Computed values

Task: estimate the SevenNet-0 (machine-learned potential) result for Mn3PtNi2Sb3 [P3m1] (-3% biaxial strain in the (0001) plane).
Answer: E_strain 11.64 meV per atom and average in-plane stress (tensile positive) -3.245 GPa

Q: What does PBEsol give for ordered Sc0.5In0.5N [P3m1, No. 156] (+0.75% biaxial strain in the (0001) plane)?
A: The E_strain is 0.978 meV per atom and the average in-plane stress (tensile positive) is 1.457 GPa.